Calculated properties

Compound & Space group & System & Theory & Result \\
\hline
In₃Zn₂ & I4̄3d & - & r2SCAN meta-GGA & formation energy from the elements 0.17 eV atom⁻¹ \\
ZrY₆N₇ & R3̄ & - & r2SCAN meta-GGA & magnetic moment 0.00 μB per atom \\
monoclinic TaS3 & P21/m & - & vdW-DF3-opt2 & formation energy from the elements -0.90 eV atom⁻¹ \\
WMn2P12 & C2/c & - & r2SCAN meta-GGA & formation energy from the elements -0.32 eV atom⁻¹ \\
SnAlGa₄KP₆ & P3m1 & temperature: 300 & HSE06 hybrid DFT & maximum directional lattice thermal conductivity κ_lat at T = 300 K (BTE with HSE06 force constants) 18.23 W/m-K; isotropic average of κl at 300 K in the absence of isotopic disorder (HSE06 Boltzmann transport calculation) 13.59 W/m-K; 4ph share of the total scattering rate of heat-carrying phonons at 300 K (HSE06 phonon BTE) 11.6 %; thermal-conductivity-weighted median phonon mean free path at 300 K from HSE06 BTE calculations 56.3 nm; a-axis lattice thermal conductivity at 300 K (BTE, HSE06) 18.23 W/m-K; b-axis lattice thermal conductivity at 300 K (HSE06, phonon BTE) 18.23 W/m-K \\
(110) BeMgH₄ surface & I4₁/amd & - & r2SCAN+rVV10 & surface energy per unit area 0.53 J/m² \\
W2ReC3 & P-6m2 & - & Meep, on r2SCAN & WGP extinction ratio at 365 nm 58.9 dB; transmission of the wire grid at 365 nm 58 % \\
Ba4CdSb3O12 & Im-3m & - & DFT (PBEsol) & magnetic moment 0.00 μB per atom \\